DFT results

- the gas-phase oxidative addition Ir(C2H4)Cp + CH4 → IrH(C2H4)(CH3)Cp: PBE0-D3(BJ)//ωB97X-D3(BJ) (remark: the same calculation in ωB97M-V missed its lab check on transition metals' reaction enthalpies) enthalpy of reaction at 298 K -96.8 kJ mol⁻¹
- O vacancy near the interface of orthorhombic Hf$_{0.5}$Zr$_{0.5}$O$_2$(100) on amorphous Al$_2$O$_3$, 5.9 Å into the orthorhombic Hf0.5Zr0.5O2 from interface 1, total charge +1, reaction: H in the O vacancy → the vacancy + H on a nearby anion: r2SCAN meta-GGA (remark: one path at one site in one model; not checked against measurements) forward energy barrier 2.93 eV
- monoclinic ZrO$_2$, Cl–C defect pair (Cl$_\text{O}$–C$_\text{O}$), charge 0, spin 1/2, on the O site with 4 Zr at a mean 2.21 Å and the O site with 3 Zr at a mean 2.09 Å, about C1 symmetry, nucleus: Zr with 6 O at 2.09 to 2.23 Å, 1 C at 2.27 Å and 1 Cl at 3.24 Å, 2.27 Å from the atom with the most spin: DD-PBE0 on HSE06 geometries (remark: this charge is never the stable one) C$_Q$(⁹¹Zr) 26.6 MHz, atomic spin population (Voronoi partitioning) 0.005 electrons
- hydroxylated hexagonal La$_2$O$_3$(0001) (10.0 OH/nm²), N atom (in C8H20N2OTa; bonded to C and Ta; accepting an H bond from O) of the adsorbed product of the step O-Ta(NtBu)(NEt2)2* + H2O → O-Ta(NtBu)(NEt2)(OH)* + HNEt2 (earlier: Ta(NtBu)(NEt2)3 binds at O-H and loses NEt2 as HNEt2), coverage 0.83 per nm²: r2SCAN ΔSCF on r2SCAN+rVV10 geometries (remark: not checked against measurements; one of several forms of this termination; the surface is metastable, as it has a lower form; the product may have lower forms; a little less sure, as it converged slowly) core-level N 1s binding-energy shift (relative to N bonded to C and Ta in gaseous Ta(NtBu)(NEt2)3) -1.70 eV, final-state (screening) part of the N 1s shift (relative to N bonded to C and Ta in gaseous Ta(NtBu)(NEt2)3) -0.78 eV
- Langmuir–Hinshelwood step (CH$_3$)$_3$CNH$_2$* + O* → CH$_3$C(CH$_2$)(CH$_3$)NH$_2$* + OH* on the (0001) surface of Ru precovered with 9.8 O per nm², 1.02 nm² cell: r2SCAN+rVV10//rev-vdW-DF2 (remark: the same calculation in rev-vdW-DF2 missed its lab check on clean surfaces' barriers) E$_a$ relative to separately adsorbed reactants 1.65 eV, ΔΔE_TS (covered − clean, each vs. gas phase) 0.83 eV
- amorphous oxide of Ga and Zn in the atomic ratio 1:1, O atom (neighbours Ga at 1.87 Å (which has 4 O), Ga at 1.93 Å (3 O), Zn at 2.10 Å (4 O); 2.94 Å from the defect) at an O vacancy (charge 0; the missing O was bonded to 2 Ga and 1 Zn; nearest metals Ga at 1.2 Å, Ga at 1.6 Å, Zn at 2.1 Å, Zn at 2.8 Å and Ga at 3.2 Å): HSE06 ΔSCF on r2SCAN geometries (remark: not checked against measurements; a learned potential made the glass) O 1s core-level binding energy shift relative to the O average in the defect-free film 0.02 eV
- the reaction CH3C(C)C(C)CH3* → 2 CH3CC* on Ru/Si-terminated CsCl-type RuSi(110) precovered with 14.4 Si per nm², 0.97 nm² cell: RPBE//rev-vdW-DF2 (remark: the surface itself rearranges; the barrier may be too low, as DFT didn't follow the whole path) reverse activation energy relative to the separately adsorbed products 1.45 eV, ΔΔE_TS (covered − clean, each vs. gas phase) 0.73 eV
- ZrSiO4 (space group I41/amd), N on O's site next to N on O's site, charge -1, spin 1/2, about C1 symmetry, nucleus: Zr with 7 O at 2.13 to 2.30 Å and 1 N at 2.16 Å, 2.16 Å from the atom with the most spin: PBEsol on HSE06 geometries (remark: this charge is never the stable one) atomic spin population (Voronoi partitioning) 0.005 electrons
- Al(CH<sub>3</sub>CH(CH<sub>2</sub>)CH<sub>3</sub>)2(Me-AMD) adsorbed on the Al/Ru-terminated RuAl(110) surface, Me-amd: N,N'-dimethylacetamidinate: detailed balance with unit sticking on rev-vdW-DF2 (remark: this method missed its lab check on binding energies) base-10 logarithm of the desorption rate constant in s⁻¹ at 200 °C -6.5, base-10 logarithm of the desorption rate constant in s⁻¹ at 300 °C -1.5, base-10 logarithm of the desorption rate constant in s⁻¹ at 400 °C 1.9
- La–Re pair (neutral atoms, isolated), lowest electronic state found, relative to the separate atoms: scalar-relativistic LDA (remark: not checked against measurements; lacks spin-orbit coupling, which matters here) interaction energy at a separation of 1.1 Å 186.3 eV, interaction energy at a separation of 1.2 Å 113.3 eV, interaction energy at a separation of 1.3 Å 67.82 eV, interaction energy at a separation of 1.4 Å 39.24 eV, interaction energy at a separation of 1.5 Å 21.20 eV, interaction energy at a separation of 1.6 Å 9.887 eV
- Ge(111) with a single hydrogen atom chemisorbed on each first-layer germanium atom, etch step (*Ge)Ge(OH)3 + HCl(g) → *GeH + GeCl(OH)3(g) (HCl breaking the last Ge-Ge back bond), 1.25 nm² cell: HSE06-D3(BJ)//r2SCAN+rVV10 (remark: its k-points omit Γ, so the gap may be too wide) calculated initial thin-slab band gap including surface states 1.82 eV, highest occupied level of the slab relative to the vacuum level before reaction -5.00 eV, energy of the lowest unoccupied state of the initial slab, referenced to vacuum -3.18 eV, calculated E$_{gap}$ (thin slab, incl. surface states, TS) 1.82 eV, calculated electronic band gap of the thin slab model at the end of the step, including surface states, with any evolved gas removed 1.82 eV, vacuum-referenced energy of the slab's highest occupied state after reaction and desorption of any volatile product -4.87 eV
- bare TiN(100) surface, one impact of a neutral 25 eV Kr atom, incident along the normal, aimed at a point 0.1 Å from the highest Ti atom, on a line that passes 0.10 Å from Ti 0.2 Å below the top and 0.10 Å from N 2.2 Å below the top, slab at 0 K, depths below the host's highest atom, negative above it: r2SCAN molecular dynamics (remark: one trajectory, not a mean) projectile depth in the 77.2 fs snapshot -1.14 Å, projectile depth in the 110.7 fs snapshot -1.73 Å, projectile depth in the 131.1 fs snapshot -2.39 Å, projectile depth in the 148 fs snapshot -3.00 Å, projectile depth in the 185.3 fs snapshot -4.38 Å, projectile depth in the 202.2 fs snapshot -5.00 Å